| Compound | Space group | System | experiment | Method | Remark | Result |
|---|---|---|---|---|---|---|
| cubic K$_2$SCl$_6$ | No. 225 | - | - | r²SCAN | - | calculated lowest direct band-gap energy E$_{dir}$ 2.439 eV |
| tetragonal YLuNi$_2$Sb$_2$ | No. 115 | 1/1 superlattice | - | PET-OMat-S (machine-learned potential) | - | mean atomic volume 21 Å^3/atom |
| monoclinic Ba$_3$SrZn$_2$P$_2$Sb$_2$ | No. 6 | with the lattice vectors of Ba$_3$SrZn$_2$As$_2$Sb$_2$ | - | r²SCAN | without LO-TO splitting | highest-frequency Γ mode without LO–TO splitting 344 cm-1 |
| orthorhombic barium aluminum oxide (BaAl$_2$O$_4$) | No. 40 | biaxially strained by +2% in the (001) plane | - | AM05 | - | strain energy 6.530 meV/atom; average in-plane stress (tensile positive) 3.406 GPa |
| NbNi2 | I4/mmm | - | - | BLYP | - | E$_f$ -0.3 eV per atom |
| tetragonal FeCoNi$_2$ | No. 123 | - | - | HSE06 | - | E$_f$ -0.2 eV per atom |
| hexagonal zirconium diphosphide (ZrP$_2$) | No. 191 | - | - | HISS | - | lowest zone-center optical phonon frequency (negative if imaginary) 91.50 cm-1 |
| rhombohedral Y$_3$Sc$_2$In$_2$N$_7$ | No. 166 | - | - | HSE06 | - | calculated lowest direct band-gap energy E$_{dir}$ 2.199 eV |
| L10 VPt | - | +2% axial strain along [001] at fixed cross-section | - | r²SCAN | - | lowest zone-center optical phonon frequency (negative if imaginary) 160.4 cm-1 |
| Ag2ZnSiSSe3 | Cm | -2.4% biaxial strain in the (100) plane | - | HSE06 | - | longest Se–X distance (X = first-shell neighbor) 2.664 angstrom; (100) out-of-plane strain 2.147 % |
| monoclinic BaSrCaTeO$_6$ | No. 8 | - | - | SevenNet-0 (machine-learned potential) | - | lowest zone-center optical phonon frequency (negative if imaginary) 33.14 cm-1 |
| Zn2SiO4 | Cmmm | - | Zn2SiO4 (willemite, R-3): band gap = 5.4 eV | PBEsol | - | calculated lowest direct band-gap energy E$_{dir}$ 2.063 eV |
| monoclinic Si$_7$C | No. 6 | - | - | SCAN | - | DOS within ~0.2 eV of E$_F$ 0.051 states/eV per atom |
| rhombohedral LiScAlBiO$_6$ | No. 146 | - | - | LDA | - | calculated band-gap energy 1.3 eV |
| orthorhombic VCrPt$_4$ | No. 47 | uniaxial strain ∥ [010]: -3% | - | r²SCAN | doubtful | longest Pt–X distance (X = first-shell neighbor) 2.929 angstrom; mean transverse normal strain 1.292 % |
| Au2AgZn | P4/mmm | - | - | vdW-DF3-opt2 | - | DOS within ~0.2 eV of E$_F$ 0.275 states/eV per atom; average v$_F$ 11.00 10⁵ m/s |